Computed values

non-crystalline InGaZnO$_4$, O atom (bonded to 2 In and 2 Zn; 2.63 Å from the defect) at an O vacancy holding one H (charge -1; as H on metal; the missing O was bonded to 3 In and 1 Zn; nearest metals Zn at 1.6 Å, In at 1.9 Å, In at 2.4 Å, In at 2.4 Å and Ga at 3.5 Å)
functional: LAK on r2SCAN geometries
remark: such values missed their lab check; a learned potential made the glass; metals trap two of the electrons, and in HSE06 such forms are almost never as stable as charge +1
¹⁷O C_Q: -2.59 MHz